DFT results

hydroxylated α-cristobalite SiO2(101) (single silanols, 4.9 OH/nm²), band of the Si-O stretch of OH bonded to Hf and Si (one mode per cell) at the reacting site before the step O-HfBr3* + H → O-HfBr2* + HBr (earlier: HfBr4 binds at O-H and loses Br as HBr), 1.6 nm² cell
functional: GGA-PBEsol
mean bond distance of the stretching bonds: 1.687 Å